Simulation summary

compound; symmetry; system; functional; formation energy [eV]
orthorhombic Co2FeWSb2; No. 51; neutral Sb vacancy (next to 5 Co, 4 Fe and 2 W), pure-element reservoirs, 24-atom supercell; PET-OMat-S (machine-learned potential); -0.23
MgCdZnO3; P3m1; neutral Cd vacancy, 24-atom cell, from the pure elements; r2SCAN+D4; 4.33
rhombohedral Y2O3; No. 167; neutral Y vacancy, 30-atom cell, O-rich growth conditions; GGA-PBE; 4.14
tetragonal ZnSe; No. 119; neutral H interstitial, Se-rich chemical potentials, 32 atoms per supercell, biaxial ε_∥ = +1.2% in (001); GGA-PBEsol; 2.10